First-principles data

SiN(C(CH₃)(NCH(CH₃)₂))(CH(CH₃)₂)/Co(0001) by rev-vdW-DF2 → nearest surface Co distance from adsorbate N 2.06 Å, nearest surface Co distance from adsorbate Si 2.16 Å, r_max(C–C), adsorbate-internal bonds 1.53 Å, longest C-N bond length in the adsorbate 1.49 Å, intramolecular N–Si bond length of the adsorbed species 1.76 Å